DFT results

Formula; System; Method; Remark; Initial-state Ga 1s core-level binding energy shift relative to the Ga average in the defect-free film [eV]; Ga 1s binding energy shift without final-state effects, relative to the same atom in the absence of the defect [eV]
non-crystalline In–Ga–Zn oxide with [In]:[Ga]:[Zn] = 2:2:1; "Ga atom (bonded to 4 O; 3.58 Å from the defect) at interstitial H (charge +1; as a hydroxyl; nearest metals Ga at 2.4 Å, In at 2.5 Å, Ga at 2.5 Å, Zn at 2.6 Å and Ga at 2.9 Å)"; DFT (r2SCAN); "not checked against measurements; a learned potential made the glass; without the cell's charged background, about 0.2 eV higher per unit of positive charge; with the core hole its sign may differ"; 0.33; 0.20